{"formula": "orthorhombic YHfPt", "sg": "Pnma, orthorhombic", "xc": "r2SCAN", "density of electronic states at εF [per eV per atom]": 0.69}
{"formula": "orthorhombic La2InN", "sg": "Cmcm, orthorhombic", "xc": "r2SCAN", "density of electronic states at εF [per eV per atom]": 0.56}
{"formula": "YSc2Au", "sg": "Cmcm", "xc": "r2SCAN", "density of electronic states at εF [per eV per atom]": 0.85}
{"formula": "tetragonal Cu15InAl4", "sg": "P4/mmm, tetragonal", "xc": "r2SCAN", "density of electronic states at εF [per eV per atom]": 0.24}
{"formula": "tetragonal PtAg3", "sg": "P4/mmm, tetragonal", "xc": "r2SCAN", "density of electronic states at εF [per eV per atom]": 0.33}
{"formula": "tetragonal Hf2WFe5B2", "sg": "P4/mbm, tetragonal", "xc": "r2SCAN", "density of electronic states at εF [per eV per atom]": 0.093}
{"formula": "orthorhombic Mg2Pd3Pt", "sg": "Cmmm, orthorhombic", "xc": "r2SCAN", "density of electronic states at εF [per eV per atom]": 0.42}
{"formula": "rhombohedral Sc2Fe2Co15", "sg": "R-3m, rhombohedral", "xc": "r2SCAN", "density of electronic states at εF [per eV per atom]": 0.68}
{"formula": "cubic CaLaRh4", "sg": "F-43m, cubic", "xc": "r2SCAN", "density of electronic states at εF [per eV per atom]": 0.72}
{"formula": "ScTaNb2C4", "sg": "P2/m", "xc": "r2SCAN", "density of electronic states at εF [per eV per atom]": 0.29}
{"formula": "tetragonal CaNiGa", "sg": "P4/nmm, tetragonal", "xc": "r2SCAN", "density of electronic states at εF [per eV per atom]": 0.72}
{"formula": "Cs2PdI6", "sg": "Fm-3m", "xc": "r2SCAN+rVV10", "density of electronic states at εF [per eV per atom]": 0.096}
{"formula": "Ni14RhGa", "sg": "Amm2", "xc": "r2SCAN", "density of electronic states at εF [per eV per atom]": 1.13}
{"formula": "tetragonal La2Ru3RhGe4", "sg": "P-4m2, tetragonal", "xc": "r2SCAN", "density of electronic states at εF [per eV per atom]": 0.41}
{"formula": "hexagonal V2Rh3Pt3", "sg": "P-6m2, hexagonal", "xc": "r2SCAN", "density of electronic states at εF [per eV per atom]": 0.82}
{"formula": "monoclinic Sr2MgAg2", "sg": "C2/c, monoclinic", "xc": "r2SCAN", "density of electronic states at εF [per eV per atom]": 0.54}
{"formula": "orthorhombic La5Pt4Au", "sg": "Immm, orthorhombic", "xc": "r2SCAN", "density of electronic states at εF [per eV per atom]": 0.49}
{"formula": "Tm3Ir3Ga8", "sg": "Immm", "xc": "r2SCAN", "density of electronic states at εF [per eV per atom]": 0.42}
{"formula": "Hf3Zn4Ga2", "sg": "C2/m", "xc": "r2SCAN", "density of electronic states at εF [per eV per atom]": 0.34}
{"formula": "orthorhombic Ba3Pd3In8", "sg": "Immm, orthorhombic", "xc": "r2SCAN", "density of electronic states at εF [per eV per atom]": 0.28}
{"formula": "HfNiZnAl", "sg": "F-43m", "xc": "r2SCAN", "density of electronic states at εF [per eV per atom]": 0.34}
{"formula": "triclinic Pd8Au2S", "sg": "P-1, triclinic", "xc": "r2SCAN", "density of electronic states at εF [per eV per atom]": 0.50}
{"formula": "orthorhombic FrLiAm2O4", "sg": "Cmcm, orthorhombic", "xc": "r2SCAN", "density of electronic states at εF [per eV per atom]": 0.23}
{"formula": "Cu2BSe3", "sg": "Cmc21", "xc": "r2SCAN", "density of electronic states at εF [per eV per atom]": 0.61}